Simulation summary

LiGaSi2O6 (space group C2/c)
functional: r²SCAN
E_f: -2.71 eV/atom

Ni3LaP2 (space group P6/mmm)
functional: r²SCAN
E_f: -0.72 eV/atom

NiMnO6H6 (space group P1)
functional: r2SCAN+U+rVV10
E_f: -1.28 eV/atom

AuLaO2 (space group Pmmn)
functional: r2SCAN+rVV10
E_f: -2.25 eV/atom

ZnRuBaH6 (space group Fdd2), spin polarisation off
functional: r²SCAN
E_f: -0.33 eV/atom

CuHgPS4 (space group Pna21)
functional: r2SCAN+rVV10
E_f: -0.32 eV/atom

K3Rb3Se4Cl2 (space group P-62m)
functional: HSEsol
E_f: -1.35 eV/atom

Sn2Ni3Sc2 (space group P-4m2)
functional: GGA-PBE
E_f: -0.58 eV/atom

LiK2SbS3 (space group Cc)
functional: GGA-PBE
E_f: -0.95 eV/atom

FeAgRbF6 (space group P4/nmm)
functional: r2SCAN+U
E_f: -2.30 eV/atom

U2LaSb3S3 (space group P4/nmm)
functional: r²SCAN
E_f: -1.48 eV/atom

SnCsF5 (space group C2/m)
functional: r²SCAN
E_f: -2.88 eV/atom

PdSbSe (space group P213)
functional: r²SCAN
E_f: -0.44 eV/atom

WNbZr (space group Imma)
functional: GGA-PBE
E_f: -0.04 eV/atom

silver antimony sulfide (space group Fdd2)
functional: r2SCAN+rVV10
E_f: -0.24 eV/atom
expt.: AgSbS2 (phase not stated): formation enthalpy -103 kJ/mol (298 K, EMF)

CdRh2Er (space group Fm-3m)
functional: r²SCAN
E_f: -0.66 eV/atom